DFT results

perovskite SrTiO3 with 4 Ca for Sr and 4 Zr for Ti in 8 formula units (one quasi-random cell, stress-free) was studied in PBEsol (remark: not checked against measurements; the perovskite cell's tilts and polarity may come from its cation order), where its energy relative to 0.5 perovskite SrTiO3 + 0.5 perovskite CaZrO3 equals 140.4 meV per formula unit.